| Compound | Symmetry | Method | Result |
|---|---|---|---|
| Na3C6S | Immm | PBEsol | volumetric mass density 2.27 g cm⁻³; DOS(E_F) 0.19 per eV per atom |
| In₇Se₂S₆ | Fm3̄m | r2SCAN | volumetric mass density 5.40 g cm⁻³; energy above the lowest-energy combination of other phases 115 meV atom⁻¹; cohesive energy per atom 3.24 eV per atom; DOS(E_F) 0.32 per eV per atom |
| CsTlCu2O2 | Pmn21 | r²SCAN+U | volumetric mass density 6.11 g cm⁻³; energy above the lowest-energy combination of other phases 46 meV atom⁻¹ |
| CoNi₂Ga₂Ge | Amm2 | r2SCAN | volumetric mass density 7.83 g cm⁻³; energy above the lowest-energy combination of other phases 11 meV atom⁻¹; cohesive energy per atom 4.23 eV per atom; DOS(E_F) 0.31 per eV per atom |